First-principles data

crystal, case, method, remark, result
Hf in place of one Si atom 1.9 Å below the Co/Si-terminated CoSi2(110) surface, -, rev-vdW-DF2, -, Hf height above the topmost atoms of the clean surface -1.77 angstrom; Hf displacement from the ideal lattice site 0.10 angstrom; shortest d(Hf–Co) 2.40 angstrom; shortest d(Hf–Si) 2.73 angstrom; Bader net atomic charge Q(Hf) 1.38 e; maximum host-atom displacement 0.24 angstrom
Hf in place of one Sc atom 4.8 Å below the Sc-terminated ScSi(010) surface, axes c < a < b, rev-vdW-DF2, "run without spin, though it may be magnetic", Hf height above the topmost atoms of the clean surface -4.84 angstrom; Hf displacement from the ideal lattice site 0.02 angstrom; shortest d(Hf–Si) 2.72 angstrom; shortest d(Hf–Sc) 3.29 angstrom; Bader net atomic charge Q(Hf) 1.15 e; maximum host-atom displacement 0.05 angstrom